When an O atom (bonded to 1 In and 3 Zn at 1.93 to 2.23 Å) in amorphous indium zinc oxide with an atomic In:Zn ratio of 1:2 (no defects, quench #4) is calculated with HSE06 on r2SCAN geometries (remark: such values missed their lab check; a learned potential made the glass), the quadrupole coupling C_Q of ¹⁷O is 2.71 MHz. When Ar bound to the W vacancy in tungsten mononitride (WN) (Pm3̄m, No. 221) (Ar in V_W (3 W, 7 N nearby), displaced host N, solution energy with vacancy formation, μ_Ar = Ar gas, μ_W = elemental W) is calculated with DFT-r2SCAN (remark: not checked against measurements), the solution energy (without zero-point energy) is 7.46 eV and the solution energy (with zero-point energy) is 7.51 eV. We ran DD-RSH-CAM on Se on As's site in Al4Sb3As (P-43m) (an ordered alloy) (remark: a further charge may be stable; this method missed its lab check) and found that its highest stable charge is 1 e and its lowest stable charge is 0.00 e. When the third transition state in the aqueous cleavage of the Si-N bond of Si(OH)-NH at a corner of the cage Si4(NH)6, whose other corners bear H (a cluster model of silicon nitride) by H3PO4 (3 further explicit waters, etchant at 1 mol/L, associative path; at this point: Si-N breaks) is calculated with B3LYP-D4/C-PCM, the Si-N distance (bond to the leaving group) is 2.438 Å and the magnitude of the imaginary frequency is 109 cm-1.